{"compound": "silicon", "system": "substitutional Al atom next to interstitial Cr (Al_Si–Cr_i), charge +1, spin 2, about Cs symmetry, nucleus: Cr with 1 Al at 2.48 Å and 9 Si at 2.53 to 2.83 Å, part of the defect and with the most spin", "method": "r2SCAN on HSE06 geometries", "remark": "transition-metal guests' couplings missed their lab check; the orbital term is left out, and may be large; in a test radical the isotropic part was over 25% off the all-electron value", "Fermi contact hyperfine coupling of ⁵³Cr [MHz]": 6.89, "chromium-53 anisotropic hyperfine coupling T (A∥ = a_iso + 2T) [MHz]": -2.37}
{"compound": "β-silicon nitride", "system": "Cr at the Si position (Cr_Si), charge +1, spin 1/2, about Cs symmetry, nucleus: Cr with 4 N at 1.77 to 1.79 Å, part of the defect and with the most spin", "method": "PBEsol on HSE06 geometries", "remark": "transition-metal guests' couplings missed their lab check; the orbital term is left out, and may be large", "Fermi contact hyperfine coupling of ⁵³Cr [MHz]": 19.9, "chromium-53 anisotropic hyperfine coupling T (A∥ = a_iso + 2T) [MHz]": -21.9}
{"compound": "bixbyite indium oxide", "space_group": "#206", "system": "Cr at the In position (Cr_In), charge 0, spin 3/2, on the In site with 6 O at a mean 2.18 Å, about S6 symmetry, nucleus: Cr with 6 O at 2.05 Å, part of the defect and with the most spin", "method": "DD-PBE0 on HSE06 geometries", "remark": "transition-metal guests' couplings missed their lab check; the orbital term is left out, and may be large", "Fermi contact hyperfine coupling of ⁵³Cr [MHz]": 29.3, "chromium-53 anisotropic hyperfine coupling T (A∥ = a_iso + 2T) [MHz]": -1.60}
{"compound": "β-Ga2O3", "space_group": "C2/m", "system": "Cr on Ga's site, charge 0, spin 3/2, on the Ga site with 6 O at a mean 2.00 Å, about Cs symmetry, nucleus: Cr with 6 O at 1.96 to 2.04 Å, part of the defect and with the most spin", "method": "PBEsol on HSE06 geometries", "remark": "transition-metal guests' couplings missed their lab check; the orbital term is left out, and may be large", "Fermi contact hyperfine coupling of ⁵³Cr [MHz]": 27.4, "chromium-53 anisotropic hyperfine coupling T (A∥ = a_iso + 2T) [MHz]": -0.89}
{"compound": "4H-silicon carbide", "system": "Cr at the Si position (Cr_Si), 4H polytype, charge 0, spin 1, on the quasi-cubic site of Si, about C3v symmetry, nucleus: Cr with 4 C at 1.94 to 1.97 Å, part of the defect and with the most spin", "method": "r2SCAN on HSE06 geometries", "remark": "transition-metal guests' couplings missed their lab check; the orbital term is left out, and may be large; in a test radical the isotropic part was over 25% off the all-electron value", "Fermi contact hyperfine coupling of ⁵³Cr [MHz]": 7.73, "chromium-53 anisotropic hyperfine coupling T (A∥ = a_iso + 2T) [MHz]": -1.19}
{"compound": "InGaZnO4", "space_group": "P2/m", "system": "Cr on Ga's site, Ga and Zn ordered in rows, charge 0, spin 3/2, about Cs symmetry, nucleus: Cr with 5 O at 1.90 to 2.04 Å, part of the defect and with the most spin", "method": "DD-PBE0 on HSE06 geometries", "remark": "transition-metal guests' couplings missed their lab check; the orbital term is left out, and may be large", "Fermi contact hyperfine coupling of ⁵³Cr [MHz]": 29.1, "chromium-53 anisotropic hyperfine coupling T (A∥ = a_iso + 2T) [MHz]": 1.96}